FeOCl-type TiNI was studied in rev-vdW-DF2, where its density equals 5.01 g/cm³, its energy above competing phases equals 23 meV/atom and its states at Fermi level equals 0.02 per eV per atom.
cubic thorium telluride (ThTe) [No. 225] was studied in r2SCAN+rVV10, from the optical spectrum, where its plasma energy of the free electrons equals 5.30 eV.
Within Boltzmann equation in PET-MAD, on a structure that the potential relaxed and DFT didn't, orthorhombic Cs2SnO2Te [No. 36] (temperature: 300) is found to have a mean lattice thermal conductivity at 300 K by the Boltzmann equation in a learned potential of 0.62 W/(m K), a lattice thermal conductivity in its best direction at 300 K by the Boltzmann equation in a learned potential of 0.70 W/(m K), a lattice thermal conductivity in its worst direction at 300 K by the Boltzmann equation in a learned potential of 0.57 W/(m K), a ratio of the best direction's lattice thermal conductivity to the worst's at 300 K by the Boltzmann equation in a learned potential of 1.23, a mean lattice thermal conductivity with one isotope of each element at 300 K by the Boltzmann equation in a learned potential of 0.62 W/(m K) and a mean width of the phonons, as a share of their frequency, at 300 K by the Boltzmann equation in a learned potential of 5.5 %.
Within DD-RSH-CAM with spin-orbit coupling, tetragonal lithium silver bromide (LiAgBr2) [No. 122] is found to have a theoretical band gap of 5.5 eV.
TlNdTe2 [R-3m] was studied in HSE06 (remark: 4f levels left out), where its theoretical band gap equals 1.0 eV.
rhombohedral lanthanum zinc iodide (La2Zn2I) [No. 166] was studied in r2SCAN, where its formation energy equals -0.8 eV/atom.
Experimentally, HgTe (F-43m) has a formation enthalpy of -7.6 kcal/mol, or -0.165 eV/atom (298 K). cinnabar HgTe [No. 152] was studied in r2SCAN, where its formation energy equals -0.2 eV/atom.
Within r2SCAN, monoclinic titanium molybdenum beryllium germanide (TiMoBeGe) [No. 11] is found to have a theoretical band gap of 0.0 eV.
Within r2SCAN, BaCd5Zn2 [Immm] is found to have a density of 7.26 g/cm³, an energy above competing phases of 37 meV/atom, a cohesive energy of 1.50 eV/atom and a states at Fermi level of 0.44 per eV per atom.
Within r2SCAN+rVV10, tetragonal magnesium indium nitride (MgInN) [No. 129] is found to have a net magnetic moment of 0.0 μB/atom.
Ta2WB2 [P4/mbm] was studied in PBEsol, fully quasi-harmonic, where its mean linear thermal expansion at 300 K in the full quasi-harmonic approximation by PBEsol equals 4.9 10⁻⁶/K.
monoclinic barium thorium telluride (BaThTe4) [No. 4] (gap: G0W0, wavelength: 1064, thickness: 500) was studied in r2SCAN+rVV10, where its theoretical Kane energy of the transition across the least direct gap equals 1.35 eV.
Within rev-vdW-DF2, monoclinic TlGeF3 [No. 8] is found to have a density of 5.55 g/cm³ and an energy above competing phases of 31 meV/atom.
Within Boltzmann equation in PET-MAD, on a structure that the potential relaxed and DFT didn't, rhombohedral magnesium titanium tin oxide (Mg2TiSnO6) [No. 146] (temperature: 300) is found to have a share of the lattice thermal conductivity that is tunnelling between modes at 300 K by the Boltzmann equation in a learned potential of 4 %, a share of the heat-carrying phonons' scattering that is by four-phonon collisions at 300 K by the Boltzmann equation in a learned potential of 3 % and a free path beyond which half of the heat is carried at 300 K by the Boltzmann equation in a learned potential of 54.6 nm.
tetragonal SnBrF [No. 129] was studied in r2SCAN, where its theoretical Kane energy of the transition across the least direct gap equals 0.00 eV.
monoclinic Hg3SO4 [No. 13] was studied in r2SCAN+rVV10, where its net magnetic moment equals 0.0 μB/atom.